First-principles data

WAu5 (space group P-62m) by DFT (r2SCAN) → lattice constant a 4.968 Å, c 4.797 Å, density 18.93 g/cm³, average nearest-neighbour interatomic distance 2.808 Å, shortest Au–X distance (X in the first shell) 2.747 Å, d_max from Au to its first coordination shell 2.935 Å
Cu2ZnSnS3Se (space group Cc), +3% biaxial strain in the (001) plane by DFT (r2SCAN) → lattice constant a 11.26 Å, cell parameter along the b axis 8.046 Å, c 7.584 Å, density 4.703 g/cm³, average nearest-neighbour interatomic distance 2.347 Å, shortest Se–X distance (X in the first shell) 2.458 Å